[HSE06] Ga2InN4Y (P3m1, no. 156): theoretical band-gap energy = 1.82 eV
[GGA-PBEsol] Nb4Zr (R-3m, no. 166): theoretical band-gap energy = 0.00 eV
[vdW-DF2] F4La4S3Se (Fmm2, no. 42): cell volume per atom = 21.7 Å^3/atom
[r²SCAN] CsKSb2SSe3 (P1), -2.25% biaxial strain in the (001) plane: cell length a = 6.769 Å, cell length b = 6.810 Å, c lattice constant = 7.148 Å, ρ = 3.982 g cm⁻³, nearest-neighbor distance averaged over all atoms = 2.742 Å, minimum distance from Cs to its nearest neighbors = 3.464 Å
[r²SCAN] HfNb2 (P-62m): cell volume per atom = 19.7 Å^3/atom
[LDA] Mo3Ti (P4/mmm, no. 123): cell volume per atom = 15.0 Å^3/atom
[PET-OMAD-S (machine-learned potential)] ordered InTe0.5S2.5 (P1, no. 1): ΔEf = -0.27 eV/atom
[GGA-PBEsol] LiInSSe (I212121), -3% uniaxial strain along [100]: cell volume per atom = 23.8 Å^3/atom
[LDA] ordered ScTe0.5S0.5 (P63/mmc, no. 194), (0001) biaxial strain, ε = -1.2%: electronic density of states near the Fermi level (within about 0.2 eV) = 0.287 states/eV per atom, strain energy = 3.110 meV/atom, half-trace of the in-plane stress tensor (compression negative) = -1.926 GPa
[GGA-PBEsol] NbW4 (I4/m, no. 87): minimum optical phonon frequency ω_min at the Γ point (imaginary modes negative) = 144.4 cm^-1
[WC] N3Nb2Ti2 (C2/m, no. 12): electronic density of states near the Fermi level (within about 0.2 eV) = 0.482 states/eV per atom
[r²SCAN] ordered Ge0.5Si0.5C (R3m, no. 160) (remark: without LO-TO splitting): maximum zone-center phonon frequency (no LO-TO splitting) = 818 cm^-1
[r2SCAN+rVV10] Ba2LaO6Ru (P-1, no. 2), (100) biaxial strain, ε = -0.5% (remark: not the ground state): net spin moment = 0.30 μ_B/atom
[PET-OMat-S (machine-learned potential)] CuGaN2Ti4 (P-6m2, no. 187): compression modulus = 146 GPa
[HSE06] LaPdPt4 (Cmmm): minimum optical phonon frequency ω_min at the Γ point (imaginary modes negative) = 30.95 cm^-1
[PET-MAD-S 1.6 (machine-learned potential)] Hf3TaAl2C2 (P3m1): compression modulus = 140 GPa